Within rev-vdW-DF2, the band of the twist of CH2 bonded to two C (one mode per cell) at the reacting site after the step O-H* + Si(nPr)Cl3 → O-Si(nPr)Cl2* + HCl on low-cristobalite SiO2(101) (single-silanol coverage: 4.9 nm⁻²) (simulation cell of 1.6 nm²) (remark: such values missed their lab check in r2SCAN+rVV10; the product may have lower forms) is found to have a harmonic normal-mode frequency of 1294 cm-1.
Within PBEsol, the band of the antisymmetric C-H stretch of CH3 bonded to Si (6 modes per cell) at the reacting site after the step O-H* + SiMe3(NMe2) → O-SiMe3* + HNMe2 on amorphous Al2O3 slab bearing 7.2 OH per square nanometer of surface (simulation cell of 1.1 nm²) (remark: such values missed their lab check in r2SCAN+rVV10; one small patch, and a learned potential made the glass; the product may have lower forms) is found to have an intensity-weighted mean harmonic frequency of 3032 cm-1.
Within r²SCAN, B on C's site next to F on C's site in 4H-SiC [P63mc] (4H polytype, charge +2, Cs symmetry, local vibrational mode: the 2nd highest of 2, in a phonon gap) (remark: its lab check passed, but had no case like this) is found to have a mode frequency (harmonic) of 711 cm-1 and a harmonic vibrational frequency with the defect's ¹¹B replaced by ¹⁰B of 717 cm-1.
Within PBEsol at r2SCAN's lattice, a Ti dopant on a Si site next to H at an interstitial site in beta-silicon nitride (charge -2, Cs symmetry, local vibrational mode: the 3rd highest of 7) is found to have a harmonic vibrational frequency (84-site supercell, single k-point) of 1394 cm-1.
The band of the O-H stretch of OH bonded to Hf (one mode per cell) on amorphous HfO2 slab bearing 6.7 OH per square nanometer of surface (simulation cell of 1.2 nm²) was studied in PBEsol (remark: such values missed their lab check in r2SCAN+rVV10; one small patch, and a learned potential made the glass), where its harmonic normal-mode frequency equals 3746 cm-1.
Within rev-vdW-DF2, the band of the C-C stretch of CH3 bonded to C (mixed with the rock of CH3 bonded to C; skeletal bend at S bonded to C and three Ru; one mode per cell) at the reacting site after the step EtSH → SEt* + H* (EtSH dissociates at a bond to H) on adsorbate-free Ru(0001) (simulation cell of 1.0 nm²) (remark: such values missed their lab check in r2SCAN+rVV10; the product may have lower forms) is found to have a harmonic normal-mode frequency of 1027 cm-1.
Within PBEsol, the band of the Si-N stretch of NH2 bonded to Hf and Si (one mode per cell) at the reacting site after the step N-H* + HfCl4 → N-HfCl3* + HCl on NH2/H-terminated Si(100)-(2×1) (one of each per dimer, all NH2 on the same side of the dimer row) (simulation cell of 1.2 nm²) (remark: the product may have lower forms) is found to have a harmonic normal-mode frequency of 648 cm-1.
Within HSE06 at r2SCAN's lattice, N at an interstitial site in diamond (carbon) (charge +1, C2 but nearly C2v symmetry, local vibrational mode: the highest of 3, mainly a stretch of C-N) is found to have a mode frequency (harmonic) of 1904 cm-1.
H at an interstitial site in zincite (zinc(II) oxide) (charge +1, C3v symmetry, local vibrational mode: the highest of 3, mainly a stretch of O-H) was studied in PBEsol at r2SCAN's lattice, where its mode frequency (harmonic) equals 3539 cm-1.
An Al dopant on a Zr site next to a C dopant on an O site in monoclinic zirconium oxide (charge +3, at a 3-fold site of O, C1 symmetry, local vibrational mode: the highest of 3, mainly a stretch of O-C) was studied in PBEsol at r2SCAN's lattice (remark: its lab check passed, but had no case like this), where its mode frequency (harmonic) equals 1446 cm-1.
Within HSE06 at r2SCAN's lattice, a vacant Se site next to H at an interstitial site in cubic zinc(II) selenide (charge +1, C2v symmetry, local vibrational mode: the 3rd highest of 3, a bend or wag of H across its bonds to Zn and Zn) is found to have a harmonic vibrational frequency (64-site supercell, single k-point) of 592 cm-1.
gaseous SiHCl2 (name: dichlorosilyl radical) was studied in ωB97X-D3(BJ), where its harmonic wave number ν̃ of vibration 1 of 6 in order of increasing energy equals 182 cm-1, its harmonic wave number ν̃ of vibration 2 of 6 in order of increasing energy equals 530 cm-1, its harmonic wave number ν̃ of vibration 3 of 6 in order of increasing energy equals 591 cm-1, its harmonic wave number ν̃ of vibration 4 of 6 in order of increasing energy equals 670 cm-1, its harmonic wave number ν̃ of vibration 5 of 6 in order of increasing energy equals 760 cm-1 and its harmonic wave number ν̃ of vibration 6 of 6 in order of increasing energy equals 2216 cm-1.
Within rev-vdW-DF2, the band of the bend of H bonded to two Si (the lower in wavenumber of 2 such; one mode per cell) at the reacting site after the step H* + H* → H2(g) (with both atoms from the first of two neighbouring top atoms that aren't dimerised (SiH-H and SiH-H); each site atom also has an outer H) on H-covered Ge(001)-2×1, with its top layer of Si (simulation cell of 2.6 nm²) (remark: the product may have lower forms) is found to have a harmonic normal-mode frequency of 535 cm-1.
A P dopant on a N site in wurtzite gallium(III) nitride [P63mc, #186] (charge 0, C3v symmetry, local vibrational mode: the highest of 2, 2-fold degenerate, in a phonon gap) was studied in HSE06 at r2SCAN's lattice (remark: its lab check passed, but had no case like this), where its mode frequency (harmonic) equals 479 cm-1.